First-principles data

Calculations on P incorporated on the S sublattice (PS) (next to 3 Mo) in SnMoS₄ (P6̄m2) (site fraction 1/16) with PBE+D3(BJ) (remark: doubtful) yield a total spin magnetic moment of the cell of 0.105 μ_B and a maximum spin magnetic moment on a single atom of 0.017 μ_B.

With DFT-PBE, we obtain for a neutral Co antisite on the Si site (CoSi) (next to 3 Co, 1 Ni and 6 Si) in CoNiSi₄ (C2/m) (36-atom host supercell) (remark: doubtful) a total spin magnetic moment of the cell of 1.743 μ_B and a maximum spin magnetic moment on a single atom of 1.262 μ_B.

With DFT-PBEsol, we obtain for Sb substituting for Ti in pyrochlore La2Ti2O7 (Fd-3m) (1 in 8) (remark: doubtful: the moment doesn't fit the electron count, so bands are partly filled on this k-mesh) a total spin magnetic moment of the cell of 0.542 μ_B and a maximum spin magnetic moment on a single atom of 0.056 μ_B.

With DFT-PBE, we obtain for Sb substituting for S (next to 3 Cr) in WCrS2Se2 (P3m1) (under -2% of biaxial strain in the (0001) plane, 1 in 8) (remark: doubtful: the moment doesn't fit the electron count, so bands are partly filled on this k-mesh) a total spin magnetic moment of the cell of 0.714 μ_B and a maximum spin magnetic moment on a single atom of 0.464 μ_B.

Calculations on Cl incorporated on the O sublattice (ClO) (site 4 of 4) in Na₂HPO₄ (P2₁) (site fraction 1/16) with optB88-vdW yield a total spin magnetic moment of the cell of 0.999 μ_B and a maximum spin magnetic moment on a single atom of 0.256 μ_B.

Calculations on Zn incorporated on the Li sublattice (ZnLi) in LiCl (Immm) (+1.5% (110) epitaxial strain, dopant fraction 1/27) with DFT-PBEsol yield a total spin magnetic moment of the cell of 1 μ_B and a maximum spin magnetic moment on a single atom of 0.371 μ_B.

Calculations on S incorporated on the Br sublattice (SBr) in H₂Cd₂O₂BrCl (P3m1) (site fraction 1/4) with DFT-PBEsol (remark: doubtful) yield a total spin magnetic moment of the cell of 0.375 μ_B and a maximum spin magnetic moment on a single atom of 0.179 μ_B.

With DFT-PBE, we obtain for F substituting for O in Li2CuO2 (Immm) (25% F) (remark: doubtful) a total spin magnetic moment of the cell of 1 μ_B and a maximum spin magnetic moment on a single atom of 0.324 μ_B.

With DFT-r2SCAN, we obtain for a neutral Pb antisite on the Se site (PbSe) (site 2 of 3) in Pb₂SeTe (P1) (24-atom host supercell) (remark: doubtful: the moment doesn't fit the electron count, so bands are partly filled on this k-mesh) a total spin magnetic moment of the cell of 1.477 μ_B and a maximum spin magnetic moment on a single atom of 0.263 μ_B.

Calculations on the neutral Si vacancy (VSi) (site 4 of 5) in GeSi₅N₈ (Pm) (28-atom host supercell) with DFT-PBEsol (remark: doubtful: the moment doesn't fit the electron count, so bands are partly filled on this k-mesh) yield a total spin magnetic moment of the cell of 3.666 μ_B and a maximum spin magnetic moment on a single atom of 0.350 μ_B.

Calculations on a neutral P interstitial (Pᵢ) in GaP (R3̄m) (28-atom host supercell) with r2SCAN+D3(BJ) yield a total spin magnetic moment of the cell of 1 μ_B and a maximum spin magnetic moment on a single atom of 0.169 μ_B.

With r2SCAN+D4, we obtain for N substituting for O (site 3 of 3) in SiO2 (Ima2) (6.25% N) a total spin magnetic moment of the cell of 1 μ_B and a maximum spin magnetic moment on a single atom of 0.575 μ_B.

Calculations on Sb incorporated on the Si sublattice (SbSi) in Zn₂SiO₄ (I4̄2d) (site fraction 1/4) with DFT-r2SCAN (remark: doubtful: the moment doesn't fit the electron count, so bands are partly filled on this k-mesh) yield a total spin magnetic moment of the cell of 0.521 μ_B and a maximum spin magnetic moment on a single atom of 0.088 μ_B.

Calculations on Ga incorporated on the Ge sublattice (GaGe) (site 2 of 2) in HfZrGe₂O₈ (I4̄) (doped with 12.5% gallium) with DFT-r2SCAN yield a total spin magnetic moment of the cell of 0.999 μ_B and a maximum spin magnetic moment on a single atom of 0.101 μ_B.

Calculations on the neutral S vacancy (VS) (site 3 of 3) in W₂S₃Te (P3m1) (24-atom host supercell) with PBE0 (remark: doubtful) yield a total spin magnetic moment of the cell of 0.006 μ_B.

Calculations on B incorporated on the Si sublattice (BSi) (site 2 of 2) in GeSi₃O₈ (C2/m) (site fraction 1/9) with DFT-PBE (remark: doubtful) yield a total spin magnetic moment of the cell of 0.490 μ_B and a maximum spin magnetic moment on a single atom of 0.100 μ_B.

With DFT (LDA), we obtain for Cu substituting for Mg (site 2 of 2) in Mg2GeSiO6 (R3) (1 in 8) a total spin magnetic moment of the cell of 0.999 μ_B and a maximum spin magnetic moment on a single atom of 0.610 μ_B.

With DFT-r2SCAN, we obtain for the neutral Ga vacancy (VGa) in Mg₃GaAlO₆ (R3m) (44-atom host supercell) a total spin magnetic moment of the cell of 3 μ_B and a maximum spin magnetic moment on a single atom of 0.609 μ_B.

With r2SCAN+rVV10, we obtain for a neutral Ga antisite on the P site (GaP) (site 2 of 6) in Ga₅AlP₆ (P3m1) (36-atom host supercell) (remark: doubtful) a total spin magnetic moment of the cell of 0.125 μ_B and a maximum spin magnetic moment on a single atom of 0.018 μ_B.

Calculations on F incorporated on the O sublattice (FO) (site 3 of 3) in a sheet of SbAsO₄ (site fraction 1/16) with DFT-PBEsol yield a total spin magnetic moment of the cell of 1 μ_B and a maximum spin magnetic moment on a single atom of 0.235 μ_B.

Calculations on N substituting for O in Li2O (R-3m) (under +2% of biaxial strain in the (111) plane, 25% N) with DFT-PBEsol yield a total spin magnetic moment of the cell of 1 μ_B and a maximum spin magnetic moment on a single atom of 0.613 μ_B.

With DFT-PBEsol, we obtain for Ge incorporated on the As sublattice (GeAs) in RbKAs₂F₁₂ (P1̄) (site fraction 1/4) a total spin magnetic moment of the cell of 1 μ_B and a maximum spin magnetic moment on a single atom of 0.141 μ_B.

Calculations on Ca substituting for Y in Y2ScGaN4 (R-3m) (25% Ca) with DFT-r2SCAN (remark: doubtful) yield a total spin magnetic moment of the cell of 0.420 μ_B and a maximum spin magnetic moment on a single atom of 0.157 μ_B.

Calculations on H substituting for O in CaCl2-type TiO2 (Pnnm) (under -1.5% of biaxial strain in the (100) plane, 12.5% H) with DFT-PBE yield a total spin magnetic moment of the cell of 0.966 μ_B and a maximum spin magnetic moment on a single atom of 0.267 μ_B.

Calculations on the neutral N vacancy (VN) in LiYNCl (R3m) (28-atom host supercell) with DFT-PBE yield a total spin magnetic moment of the cell of 0.999 μ_B and a maximum spin magnetic moment on a single atom of 0.122 μ_B.

With DFT-PBE, we obtain for vanadium incorporated on the Ti sublattice (site 2 of 2) in BaSrTi₂O₆ (Pm) (doped with 25% vanadium) (remark: doubtful: the moment doesn't fit the electron count, so bands are partly filled on this k-mesh) a total spin magnetic moment of the cell of 0.868 μ_B and a maximum spin magnetic moment on a single atom of 0.637 μ_B.

With PBE+D3(BJ), we obtain for C incorporated on the N sublattice (CN) (site 5 of 6) in GaAlN₂ (P3m1) (doped with 16.7% carbon) (remark: doubtful) a total spin magnetic moment of the cell of 0.235 μ_B and a maximum spin magnetic moment on a single atom of 0.208 μ_B.

Calculations on the neutral P vacancy (VP) (site 1 of 3) in Ga₆P₅As (Pmm2) (24-atom host supercell) with DFT-PBE (remark: doubtful) yield a total spin magnetic moment of the cell of 0.442 μ_B and a maximum spin magnetic moment on a single atom of 0.058 μ_B.

Calculations on As substituting for S in 2H-MoS2 (P63/mmc) (under +2% of biaxial strain in the (0001) plane, 25% As) with DFT (LDA) (remark: doubtful) yield a total spin magnetic moment of the cell of 0.001 μ_B and a maximum spin magnetic moment on a single atom of 0.001 μ_B.

With DFT-PBE, we obtain for Ti substituting for Ga in InGaZnO4 (R3m) (1 in 4) (remark: doubtful) a total spin magnetic moment of the cell of 0.087 μ_B and a maximum spin magnetic moment on a single atom of 0.054 μ_B.

With DFT-PBEsol, we obtain for C substituting for N (site 4 of 6) in Ga2AlN3 (Cm) (8.33% C) (remark: doubtful) a total spin magnetic moment of the cell of 0.122 μ_B and a maximum spin magnetic moment on a single atom of 0.033 μ_B.

With RPBE, we obtain for Au substituting for Hg in HgZnSe2 (R3m) (1 in 7) (remark: doubtful) a total spin magnetic moment of the cell of 0.000 μ_B and a maximum spin magnetic moment on a single atom of 0.000 μ_B.